Simulation summary

Crystal	Space group	System	Method	Remark	Result
GeSi2	P3m1, No. 156	under biaxial strain of -1.6% in the (11-20) plane	GFN1-xTB (tight binding)	-	frequency of the lowest Γ-point optical mode (negative values denote imaginary frequencies) 60.17 cm-1
rhombohedral Ni3S2	-	-	GGA-PBE	-	bulk resistivity × MFP, c direction 18.54 10⁻¹⁶ Ω m²
Ge2In2S5	-	sheet	r²SCAN	-	in-plane ⟨Y2D⟩ 62.16 N/m
PbBeS2	I4/mcm, No. 140	-	r²SCAN+rVV10	-	frequency of the lowest Γ-point optical mode (negative values denote imaginary frequencies) -57.85 cm-1
CuAlTi2O6	R3	-2.25% biaxial strain in the (0001) plane	r²SCAN	doubtful	average high-frequency dielectric constant 8.674; orientationally averaged refractive index in the long-wavelength limit 2.945
RbLiNb2O6	R3	-	LDA	doubtful: this method may have relaxed the cell to another structure than the given one	effective mass of electrons 3.25 m_0
LaLuTa2O8	C2, No. 5	-	MACE-MPA-0+D3(BJ) (machine-learned potential)	-	heat of formation -3.5 eV per atom
HfGeTiO6	Imm2, No. 44	-	r²SCAN	-	heat of formation -2.6 eV per atom
HfW2S3Se3	-	two-dimensional (2D) nanosheet	GGA-PBEsol	doubtful	ionization potential (IP) 5.7 eV
ordered W0.5Mo0.5	Cmme, No. 67	+2% biaxial (010) strain at constant perpendicular cell length	GGA-PBE	-	nearest-neighbor distance averaged over all atoms 2.766 angstrom; shortest bond length from Mo to its first coordination sphere 2.766 angstrom; maximum first-shell bond length around molybdenum 2.802 angstrom
Fe15Co	Pm-3m, No. 221	uniaxial strain ε = +1% along [001]	MEAM (force field)	-	strain-induced change in total energy 0.448 meV atom⁻¹; uniaxial stress (tension positive) 1.214 GPa
PbAs	P-6m2, No. 187	-	GGA-PBE	-	average volume per atom 26 Å3/atom